Calculated properties

HSE06@PBE predicts that layered LiRhO₂ has a calculated bandgap of 3.25 eV.

GW (G₀W₀@PBE) gives rutile SnO₂ a calculated bandgap of 2.41 eV. Experiment gives it a band gap of 3.6 eV (tetragonal).

GW (G₀W₀@PBE) predicts that trigonal Al₂BP₃ [P3m1] has a calculated bandgap of 1.70 eV.

r2SCAN+rVV10 predicts that delta-HAlO₂ [Pmn2₁] has a calculated bandgap of 6.98 eV.